Calculated properties

With DD-RSH-CAM, we obtain for alpha-GeSe (Pnma) (+1.5% uniaxial strain along [010], other dimensions held) a calculated E_gap of 1.47 eV. When unstrained GeSe (orthorhombic distorted rocksalt, Pnma) is measured, the band gap is 1.1 eV.
With evGW@r2SCAN, we obtain for tetragonal Rb₄HfS₄ (I-42m, #121) a calculated E_gap of 4.98 eV.
With GGA-PBEsol, we obtain for Pt2Cu4Al9 (P-3m1) a calculated E_gap of 0.00 eV.
Calculations on tetragonal Hf₄Ru₃Zn (P4/mmm, #123) (under 6 GPa) with DFT-LDA yield a calculated E_gap of 0.00 eV.
Calculations on layered LiCrO₂ ([0001] axis strained uniaxially by +0.8%) with HSE03 (remark: not the ground state) yield a calculated E_gap of 3.81 eV.
With r2SCAN+D3(BJ), we obtain for Zr3Se2 (I4/mmm) a calculated E_gap of 0.00 eV.
With B1WC, we obtain for monoclinic HgN₃ (P2₁/c, #14) a calculated E_gap of 3.50 eV.
With SOGGA, we obtain for rhombohedral USn (R-3m, #166) a calculated E_gap of 0.00 eV.
With LDA (VWN), we obtain for rhombohedral BaCaBiBr (R-3m, #166) ([1-100] axis strained uniaxially by -3%) a calculated E_gap of 1.62 eV.
Calculations on CsCl-type CoSi (Pm-3m, #221) ([001] axis strained uniaxially by +1.6%) with GW (G0W0@PBEsol) yield a calculated E_gap of 0.00 eV.
With HSE06 hybrid DFT, we obtain for La3Mg4Lu (P4/mmm) (+1.5% biaxial strain in the (001) plane) a calculated E_gap of 0.00 eV.
With HSE06 hybrid DFT, we obtain for B2 CoFe (Pm-3m, #221) a calculated E_gap of 0.00 eV. In the lab, CoFe (phase not stated) shows a band gap of 0 eV (metallic, no gap).